Computed values

r²SCAN+rVV10 predicts that LaPoCl (P4/nmm) has a hull distance of 0.0 meV/atom, a cohesive energy of the solid of 4.85 eV per atom, a calculated density of 7.17 g cm⁻³ and a formation energy with SOC of -2.125 eV per atom.
hybrid DFT (HSE06) gives C5H11Cl2NO2PtS (P1) a theoretical bandgap of 4.48 eV.
r²SCAN+rVV10 predicts that Nb2NiSe4S2 (C2/m) has a density of states at the Fermi level of 0.21 per eV per atom.
r²SCAN+rVV10 gives YCuTe2 (P3m1) a conduction-band effective mass of 0.55 m_0.
r²SCAN shifted to the HSE06 gap gives Sr4PtZr3O12 (P-1) a photon energy hν at the 1 per micron onset of direct absorption of 4.04 eV, a theoretical optical absorption onset relative to Eg of 0.62 eV, a photon energy hν at the 10 per micron onset of direct absorption of 5.10 eV, a 589 nm absorption coefficient due to k-conserving transitions of 0.00 per μm and an ideal solar conversion efficiency of a 0.5 micron thick PV cell without phonon-assisted absorption of 0.1 %.
r²SCAN+rVV10 gives Ag2CrTe4 (Imma) a Cr-site Vzz of -0.76 ×10²¹ V/m², an electric field gradient asymmetry η at the chromium nucleus of 0.17, a magnitude of CQ(Cr) of 2.74 MHz and a highest NQR transition frequency for Cr of 1.38 MHz.
DFT (r2SCAN) predicts that Fe2Ir (Cmcm) has a R at λ = 450 nm of 51 %, a R at λ = 550 nm of 52 %, a R at λ = 633 nm of 55 % and a R at λ = 650 nm of 55 %.
DFT (r2SCAN) gives InTa4S8 (P63/mmc) a mean atoms-in-molecules (AIM) charge on In of 0.80 e, a mean atoms-in-molecules (AIM) charge on Ta of 1.81 e and a mean atoms-in-molecules (AIM) charge on S of -1.00 e.